Computed values

compound  symmetry  case  functional  remark  result
wurtzite GaN alloyed with Mg and Si at 8.33% and 8.33% of the cation sites, respectively  -  (0001) film at -2% biaxial strain, one quasi-random Ga40Mg4Si4N48 cell, lowest unconstrained path found for polarization reversal in 48 formula units  HSE06 on r²SCAN+rVV10 geometries  not checked against measurements  switching barrier 104.9 meV per formula unit
amorphous Ga2O3  -  O atom (bonded to 3 Ga; 2.75 Å from the defect) at interstitial H (charge +1; as a hydroxyl; nearest metals Ga at 2.4 Å, Ga at 2.4 Å, Ga at 2.6 Å, Ga at 2.7 Å and Ga at 3.4 Å)  DFT (r2SCAN)  not checked against measurements; a learned potential made the glass; without the cell's charged background, about 0.2 eV higher per unit of positive charge; with the core hole its sign may differ  initial-state O 1s binding-energy shift (relative to its element's mean in the defect-free film) 0.37 eV; initial-state O 1s binding-energy shift (relative to the same atom without the defect) 0.22 eV
(-111) face of monoclinic-phase HfO2 hydroxylated to 2.3 terminal and 2.3 bridging OH nm⁻² with 2.3 coadsorbed H2O nm⁻²  -  F atom (no bond to the surface; accepting an H bond from O) of reacted NF3 (split into FNO (with O from the slab, with no bond to the surface) and 2 × F (on Hf)), coverage 0.76 per nm²  HSE06 ΔSCF on r²SCAN+rVV10 geometries  not checked against measurements; other products may be lower; less sure, as electrons probably drifted into a level that the hole pulls down; a charge-transfer final state, so the main line may lie higher  core-level F 1s binding-energy shift (relative to F bonded to N in gaseous NF3) -6.27 eV
reaction NiCp(NO)* + H* → Ni(NO)* + CpH* on Ni-terminated δ-Ni2Si(100) (axes b < a < c) precovered with 7.6 H per nm²  -  1.05 nm² cell  harmonic transition-state theory on rev-vdW-DF2  this method missed its lab check on clean surfaces' barriers; the layer rearranges into a higher form than its reference, and a lower one may exist; the surface itself rearranges; the barrier may be too low, as DFT didn't follow the whole path; DFT didn't follow the whole path; may be too fast, as any rise to the separated fragments isn't counted  log10 of the forward rate constant in s⁻¹ (200 °C, per site at unit coverages) 4.8; log10 of the forward rate constant in s⁻¹ (300 °C, per site at unit coverages) 6.2; log10 of the forward rate constant in s⁻¹ (400 °C, per site at unit coverages) 7.2
the reaction Ir(cyclo[CCH2CH2CHCHCH2CH2CH])* → Ir* + cyclo[CCH2CH2CHCHCH2CH2CH]* on Ir(111) precovered with 3.9 N per nm²  -  1.03 nm² cell  RPBE//rev-vdW-DF2  this method puts whole depositions too far uphill; the layer rearranges into a higher form than its reference, and a lower one may exist  reaction energy (each species adsorbed separately) 1.75 eV
the aqueous cleavage of the Si-N bond of Si(NHSiH3)(NH2)2-NH2 (a cluster model of silicon nitride) by HO2⁻ (keeping its O-O bond)  -  3 further explicit waters, etchant at 1 mol/L, associative path  PBE0-D3(BJ)/SMD//B3LYP-D4  this method missed its lab check; ωB97M-V's Si-N barriers are far below those from measured etch rates  Gibbs energy barrier at 25 °C (largest rise from the reactants or any minimum reached first) 40.6 kJ/mol; log10 of the Eyring rate per bond in s⁻¹ (25 °C, 1 mol/L of etchant) 5.7
abstraction BBr3(g) + GeH3(g) → BBr2(g) + GeH3Br(g)  -  -  ωB97M-V//ωB97X-D3(BJ)  -  reaction enthalpy at 298 K 73.1 kJ/mol; Gibbs energy of reaction at 100 °C and 1 bar 67.4 kJ/mol; Gibbs energy of reaction at 200 °C and 1 bar 65.9 kJ/mol; Gibbs energy of reaction at 300 °C and 1 bar 64.4 kJ/mol; Gibbs energy of reaction at 400 °C and 1 bar 63.0 kJ/mol
amorphous indium gallium zinc oxide with an atomic ratio of In:Ga:Zn = 2:1:3  -  O atom (bonded to 3 In and 1 Zn; 3.66 Å from the defect) at an O vacancy holding one H (charge -1; as H on metal; the missing O was bonded to 2 In, 1 Ga and 1 Zn; nearest metals In at 1.8 Å, In at 2.2 Å, Ga at 2.4 Å, Zn at 2.8 Å and Zn at 3.4 Å)  DFT (r2SCAN)  such values missed their lab check; a learned potential made the glass; it may ionize in a larger cell; metals trap two of the electrons, and in HSE06 such forms are almost never as stable as charge +1; includes a lasting rearrangement of the glass  quadrupole coupling C_Q of ¹⁷O 2.56 MHz; field-gradient asymmetry η 0.73
zinc-blende AlP  F-43m  Mn_i defect  hybrid DFT (HSE06)  a lower state may be missing; this method missed its lab check  highest stable charge 2 e; lowest stable charge 0.00 e
α-PdCl2, (110) surface  -  reaction Pd(THF)* + 2 Cl* → Pd vacancy + PdCl2(THF)(g) at a top Pd atom (originally bonded to 4 Cl), 1.55 nm² cell  HSE06-D3(BJ)//r²SCAN+rVV10  not checked against measurements; a state may be metastable  desorption energy of the etch product 4.31 eV
the reaction SiH2I2* → SiH2I* + I* on Si-terminated PtSi(011) (axes b < a < c) precovered with 4.4 PF3 per nm²  -  1.58 nm² cell  r²SCAN+rVV10//rev-vdW-DF2  the same calculation in rev-vdW-DF2 missed its lab check on clean surfaces' barriers; the layer has a lower arrangement that the search missed; the surface itself rearranges; the layer rearranges into a higher form than its reference, and a lower one may exist; the search may have missed a lower arrangement of the layer; it binds differently on the clean surface  energy of the transition state less that on the clean surface, both relative to the gas 0.69 eV
w-AlN  -  (B_Al + C_N) complex, charge 0, spin 1/2, about C1 symmetry, nucleus: Al with 3 N at 1.87 to 1.90 Å and 1 C at 2.00 Å, 2.0 Å from the atom with the most spin  hybrid DFT (HSE06)  the isotropic part lacks core polarization  isotropic ²⁷Al hyperfine coupling a -21.2 MHz; axial ²⁷Al hyperfine coupling b (A∥ = a + 2b) 2.48 MHz
bare tetragonal SrTiO3(001), TiO2-ended  -  ordered monolayer of the phosphonic acid C12H27O3P (R-PO(OH)2 → RPO3H* + H*, R = dodecyl, H* on a surface anion), 2.2 molecules per nm², 2 per cell  rev-vdW-DF2  this kind of calculation missed its lab check; such changes were mostly too negative  change in work function on coating (the step in the vacuum level, with no band bending) -0.67 eV
zinc blende GaN with Ca on 25% of the cation sites and Ge on 25% of the cation sites  -  stress-free, one quasi-random Ga24Ca12Ge12N48 cell  DFT-LDA  not checked against measurements  lattice constant a 4.618 Å
reaction Ti(CH3CH(CH3)O)2N* → Ti(CH3CH(CH3)O)N* + CH3CH(CH3)O* on N/Ti-terminated TiN(100)  -  -  r²SCAN+rVV10//rev-vdW-DF2  the same calculation in rev-vdW-DF2 missed its lab check  activation barrier from the adsorbed reactant 1.81 eV
a-InGaO (In:Ga = 2:1)  -  In atom (neighbours O at 2.06, 2.11, 2.15, 2.37 and 2.57 Å; H at 1.85 Å; nearest metal Ga at 3.28 Å; 1.85 Å from the defect) at interstitial H (charge -1; as H on metal; nearest metals In at 1.9 Å, In at 1.9 Å, Ga at 2.6 Å, In at 3.2 Å and Ga at 3.3 Å)  r²SCAN ΔSCF  not checked against measurements; a learned potential made the glass; usually not the lowest form at this charge; includes a lasting rearrangement of the glass; without the cell's charged background, about 0.2 eV higher per unit of positive charge  core-level In 3d binding-energy shift (relative to its element's mean in the defect-free film) -0.29 eV